Task: estimate the r2SCAN result for Si replacing In (next to 11 Ag and 1 In) in Ag$_{13}$In$_{3}$ [Amm2] (sublattice concentration 1/6).
Answer: lattice constant a 8.292 Å, lattice constant b 8.312 Å, lattice constant c 8.312 Å, mean distance from the doped site to its 12 nearest neighbours 2.903 Å and change in volume per atom -1.260 %

Q: What does HSE06 give for wolframite-type magnesium molybdate [P2/c]?
A: The lattice constant a is 4.691 Å, the lattice constant b is 5.699 Å and the lattice constant c is 4.871 Å.

Q: What does r2SCAN give for Sn substituting for As (site 1 of 5) in In7AlAs5Sb3 [Pm] (1 in 10)?
A: The lattice constant a is 7.598 Å, the lattice constant b is 4.433 Å, the lattice constant c is 14.75 Å, the mean distance from the doped site to its 4 nearest neighbours is 2.774 Å and the change in volume per atom is 1.388 %.

Task: estimate the PBEsol result for P replacing O (next to 2 Ni) in low-temperature orthorhombic La$_{2}$NiO$_{4}$ (6.25% P substitution).
Answer: lattice constant a 5.651 Å, lattice constant b 13.02 Å, lattice constant c 5.255 Å, mean distance from the doped site to its 2 nearest neighbours 2.070 Å and change in volume per atom 6.669 %

Task: estimate the r2SCAN result for ZrNi2Cu [I4/mmm].
Answer: lattice constant a 3.819 Å, lattice constant c 7.282 Å, density 8.510 g/cm³, mean distance to the nearest neighbour 2.638 Å and shortest distance between two atoms 2.638 Å

Task: estimate the r²SCAN+D3(BJ) result for 1T-tantalum disulfide.
Answer: lattice constant a 3.363 Å and lattice constant c 5.925 Å
In the lab, it shows a = 3.36, c = 5.9 Å (1T, 298 K, powder X-ray diffraction).

Q: What does r2SCAN give for Fe replacing Ag (site 2 of 2) in Ag$_{3}$PSe$_{4}$ [Pmn2$_{1}$] (sublattice concentration 1/12)?
A: The lattice constant a is 8.048 Å, the lattice constant b is 7.195 Å, the lattice constant c is 6.731 Å, the mean distance from the doped site to its 6 nearest neighbours is 2.851 Å and the change in volume per atom is -0.077 %.

Task: estimate the r2SCAN result for Sr replacing Ru in RuSn$_{2}$ [I4/mcm] (sublattice concentration 1/8).
Answer: lattice constant a 6.508 Å, lattice constant c 5.930 Å, mean distance from the doped site to its 10 nearest neighbours 3.086 Å and change in volume per atom 6.895 %